Computed values

With ωB97M-V//ωB97X-D3(BJ), we obtain for TaCl5 + Si2Cl6 → Ta(SiCl3)Cl4 + SiCl4 (silylation, gas phase) (remark: not checked against measurements; a far lower saddle may exist) an enthalpy of activation at 298 K (singlet pathway, from separated reactants) of 167.9 kJ/mol.

With PBE0-D3(BJ), we obtain for the gas-phase reaction HfCp2(OiPr)2 → HfCp2(OH)(OiPr) + propene a size of the imaginary frequency along the reaction coordinate at the transition state of 1806 1/cm, a d_TS(C-H), breaking bond of 1.460 Å, a d_TS(O-C), breaking bond of 1.797 Å and a d(O-H) of the forming bond in the transition state of 1.188 Å.

With DFT-r2SCAN, we obtain for Ni diffusion by exchange with a vacancy in MoN in Pnma (on the Mo site, paired with a V_Mo, axes b < c < a) (remark: not checked against measurements; the perfect host can distort, which makes this less sure; activation energies built on it missed their lab check) an activation energy for migration in the [010] direction of 2.33 eV, an upper bound on the barrier to 3D long-range migration, E_m of 2.67 eV and an energy of the highest solute–vacancy exchange transition state above the lowest-energy solute–vacancy pair of 0.86 eV.

Calculations on OH on Cu(111) with rev-vdW-DF2 (remark: this method missed its lab check) yield a formation energy ΔE_f with respect to gaseous H2O and H2 of -0.09 eV.

Calculations on SiH3SiH2(ads) on IrSi(011) (b < a < c setting) with outermost Si layer with rev-vdW-DF2 (remark: an adsorbate has partly split) yield a net Bader charge of the adsorbate of 0.72 e, a work function shift on adsorption at 1 adsorbate per 1.57 nm² of -0.20 eV and a largest harmonic frequency of the adsorbed species of 2161 1/cm.

With HISS, we obtain for hydrogen interstitial defect in amorphous In-Ga-Zn oxide of metal composition In:Ga:Zn = 10:1:1 (177-atom supercell, sample 3, E_F at the CBM, referenced to ½H2) (remark: a learned potential made the glass; the activation energy is too high, to judge by measurements) a combined formation (lowest) and long-range migration energy, E_f + E_b, in the +1 charge state of 0.09 eV.

Calculations on Ru(dmpd)2 adsorbed on Ru(0001) (dmpd: 2,4-dimethylpentadienyl) with rev-vdW-DF2 (remark: this method missed its lab check) yield an adsorption energy E_ads (negative = bound) of -1.11 eV and a formation energy w.r.t. Ru(s) + CH4(g) + H2(g) of 12.92 eV.

With RPBE, we obtain for Si_Pd–V_Pd defect complex in PdSi in Pnma (remark: the same calculation in r2SCAN missed its lab check on diffusion in compounds; a lower path may exist) a migration barrier along the a axis of 1.94 eV, an E_a for diffusion ∥ a, including the formation energy, stoichiometric material at 300 °C of 3.77 eV, a b-axis migration barrier of 1.17 eV, an activation energy for diffusion along b (formation + migration), stoichiometric crystal at 300 °C of 3.00 eV, a c-axis migration barrier of 1.94 eV and an E_a of diffusion along [001], formation energy included, stoichiometric material at 300 °C of 3.77 eV.

Calculations on the gas-phase dissociative electron attachment e⁻ + ZrF4(PMe3) → ZrF3(PMe3) + F⁻ with ωB97M-V//ωB97X-D3(BJ) (remark: not checked against measurements) yield a 0 K thermochemical threshold energy of 3.35 eV.

With r2SCAN+rVV10, we obtain for Si2H6 on bare low-quartz SiO2(0001) with siloxane bridges (non-dissociative adsorption, θ = 0.70 nm⁻²) (remark: some Bader basins are ill defined) a net Bader charge of the adsorbate of 0.02 e.

With optB88-vdW//rev-vdW-DF2, we obtain for the bond scission of adsorbed CH3N that gives CH3* and N* on tungsten (110) (remark: not checked against measurements) a reaction energy for separately adsorbed reactants and products of -0.43 eV.

Calculations on F at a subsurface interstitial site of Al-terminated θ-CuAl2(001) (F adlayer at 9.6 at./nm² (7 at./cell), most weakly held atom buried at its energetically preferred site no more than 2.15 Å down, rest of the layer still on the surface) with rev-vdW-DF2 (remark: the layer reconstructs the surface, and other reconstructions may be lower; a whole plane shifted sideways, so it may depend on the slab's size; metastable, as a structure with a displaced host atom lies lower) yield a magnitude of the largest host-atom displacement from all F in the simulation cell of 2.50 Å and a substrate deformation energy per supercell caused by all its F atoms of 3.46 eV.